Computed values

| compound | space group | system | theory | remark | result |
|---|---|---|---|---|---|
| V3B2 | P4/mbm | (101) surface, 6.6 Å film | DFT-r2SCAN | - | density of states within about 0.2 eV of the Fermi energy 0.551 states/eV per atom |
| AsC2Hf4Se | P-6m2 | (11-20) surface, d_slab = 8.5 Å | rVV10 | - | density of states within about 0.2 eV of the Fermi energy 0.487 states/eV per atom |
| η-AuSn4 | Ccce | (001) surface, d_slab = 9.8 Å | optB88-vdW | doubtful | density of states within about 0.2 eV of the Fermi energy 0.423 states/eV per atom |
| CoFe2Ni3 | Cmmm | (010) surface, d_slab = 10.4 Å | DFT-HSE06 | - | density of states within about 0.2 eV of the Fermi energy 0.402 states/eV per atom; largest local magnetic moment (spin contribution) 3.428 μB |
| Mn4RhTa5 | P4/mmm | - | vdW-DF-cx | - | density of states within about 0.2 eV of the Fermi energy 0.650 states/eV per atom |
| Ca3Ir2Zn3 | Cmcm | (001) surface, d_slab = 22.2 Å | DFT-PBEsol | - | density of states within about 0.2 eV of the Fermi energy 0.326 states/eV per atom |
| AuPd4 | Immm | - | r2SCAN+SOC | - | density of states within about 0.2 eV of the Fermi energy 1.664 states/eV per atom |
| Al8In | I4/mmm | (001) surface, d_slab = 8.0 Å | DFT-PBEsol | doubtful | density of states within about 0.2 eV of the Fermi energy 0.502 states/eV per atom |
| C2N2NbZr3 | P-6m2 | - | DFT-r2SCAN | - | density of states within about 0.2 eV of the Fermi energy 0.356 states/eV per atom |
| Pd3Ta | - | slab model of the (10-10) surface, t_film ≈ 14 Å, surface ∥ parent {10-10}_hex, Pt replacing the outermost Pd | HSEsol | - | density of states within about 0.2 eV of the Fermi energy 0.430 states/eV per atom |
| CoMn3 | I4/mmm | (100) surface, d_slab = 3.5 Å | DFT-HSE06 | - | density of states within about 0.2 eV of the Fermi energy 0.300 states/eV per atom; spin polarisation near the Fermi level -15.14 %; largest local magnetic moment (spin contribution) 4.132 μB |
| Pd2InGa | P4/mmm | (110) surface, 6.5 Å film | DFT-PBEsol | doubtful | density of states within about 0.2 eV of the Fermi energy 0.615 states/eV per atom |
| O6TaTi2 | P-31m | (11-20) surface, d_slab = 7.4 Å | DFT-PBEsol | - | density of states within about 0.2 eV of the Fermi energy 0.388 states/eV per atom; spin polarisation near the Fermi level 65.64 %; largest local magnetic moment (spin contribution) 0.587 μB |
| Hf3Si2 | - | slab model of the (101) surface, ~8 Å thick | vdW-DF3-opt2 | - | density of states within about 0.2 eV of the Fermi energy 0.812 states/eV per atom |
| Fe4RuZr5 | P4/mmm | (110) surface, d_slab = 6.7 Å | DFT-r2SCAN | - | density of states within about 0.2 eV of the Fermi energy 0.886 states/eV per atom; spin polarisation near the Fermi level -42.10 %; largest local magnetic moment (spin contribution) 2.655 μB |
| AuC2SV4 | P-6m2 | (11-20) surface, d_slab = 6.0 Å | DFT-r2SCAN | - | density of states within about 0.2 eV of the Fermi energy 0.756 states/eV per atom |